Simulation summary

reaction Ir(MeCp)(cod)* → Ir(cod)* + (MeCp)* on Ir(111) precovered with 0.6 (MeCp) per nm², 1.61 nm² cell, cod: 1,5-cyclooctadiene by optB88-vdW//rev-vdW-DF2 (remark: the same calculation in rev-vdW-DF2 missed its lab check on clean surfaces' barriers; the saddle is mainly another motion than the bond's breaking; it binds differently on the clean surface; the clean surface's value is doubtful) -> ΔETS relative to the clean surface (gas-phase reference for both) 0.33 eV
monoclinic HfO2 in P21/c, Ni on Hf's site, charge 0, spin 1, about C1 symmetry, nucleus: O with 3 Hf at 2.04 to 2.18 Å, 4.02 Å from the atom with the most spin by HSE06 (remark: the ground state is unsure) -> local p-channel spin population (PAW-sphere projection) 0.039 electrons
a-In–Ga–Zn–O with cation ratio In:Ga:Zn = 3:1:2, In atom (bonded to 6 O; 3.81 Å from the defect) at an O vacancy holding one H (charge +1; as H on metal; the missing O was bonded to 2 In, 1 Ga and 1 Zn; nearest metals In at 2.0 Å, In at 2.2 Å, Ga at 2.3 Å, Zn at 2.9 Å and Ga at 3.3 Å) by r²SCAN (remark: not checked against measurements; a learned potential made the glass; without the cell's charged background, about 0.2 eV higher per unit of positive charge; with the core hole its sign may differ) -> In 1s binding energy shift in the initial-state approximation, relative to the In mean in the pristine film -0.24 eV, initial-state In 1s core-level binding energy shift relative to the same atom in the defect-free structure -0.09 eV
isolated Al⁰–Se⁰ atom pair, CM-frame energies, classical scattering off the repulsive wall of the lowest electronic state found by scalar-relativistic LDA (remark: not checked against measurements; the basis may hold a barely bound electron too tightly) -> elastic momentum-transfer cross section Qm at 1000 eV 0.946 Å², elastic momentum-transfer cross section Qm at 3000 eV 0.434 Å²